Simulation summary

Compound & Space group & Case & Theory & Remark & d_min(Rh–Rh) [Å] & Minimum Rh–Si nearest-neighbor distance [Å] & d_min(Si–Si) [Å] \\
\hline
rhodium monosilicide & #62 & random substitution of rhodium by silicon, 12.0 per 100 lattice sites, or 24% of the Rh sites & PBEsol & a cell changed shape, which a film might not allow & 2.73 & 2.30 & 2.32 \\